DFT results

When PbReF6 (space group R-3m) is calculated with HSE06 hybrid DFT, the theoretical band gap is 3.59 eV.

When Nb<sub>4</sub>Co<sub>3</sub>Ni<sub>3</sub>Cu<sub>2</sub> (space group Pm) ((001) in-plane biaxial strain of +1.6%) is calculated with r2SCAN meta-GGA, the theoretical band gap is 0.00 eV.

We ran HSE06 hybrid DFT on LiTaS<sub>3</sub> (space group Pnma) ((010) in-plane biaxial strain of +3%) and found that its theoretical band gap is 1.71 eV.

We ran HSE03 on Ti2AlC MAX phase (space group P63/mmc) (+1.5% biaxial strain in the (10-10) plane) and found that its theoretical band gap is 0.00 eV. As measured, unstrained Ti2AlC (MAX phase, P63/mmc) has a band gap of 0 eV (a metal, no gap).

When BaLaNiSbO<sub>6</sub> (space group Cm) (pressure: 8 GPa) is calculated with PBE0-1/3, the theoretical band gap is 6.06 eV.

We ran HISS on silver gallium sulfide (space group P3m1) (under uniaxial strain of -1.5% in the [11-20] direction) and found that its theoretical band gap is 2.08 eV. Experimentally, unstrained AgGaS2 (I-42d) has a band gap of 2.73 eV.

When SrHfSb2O8 (space group P-3) (on the lattice of SrHfP2O8) is calculated with HSE06 hybrid DFT, the theoretical band gap is 3.81 eV.

We ran r2SCAN meta-GGA on CsBH<sub>2</sub>F<sub>2</sub> (space group P-4m2) (ordered Pmm2 structure with 67% unlike-atom pairs) and found that its theoretical band gap is 5.48 eV.

We ran HLE17 on ZrP<sub>2</sub>O<sub>6</sub>H<sub>2</sub> (space group P-3m1) ((0001) in-plane biaxial strain of +1.6%) and found that its theoretical band gap is 4.50 eV.

When CuAg<sub>5</sub> (space group Cmmm) is calculated with DFT-LDA, the theoretical band gap is 0.00 eV.

When TiRhCoTl (space group I-4m2) is calculated with HSE06 hybrid DFT, the theoretical band gap is 0.00 eV.

We ran DFT-LDA on LuAlO3 (space group R3m) and found that its theoretical band gap is 3.71 eV.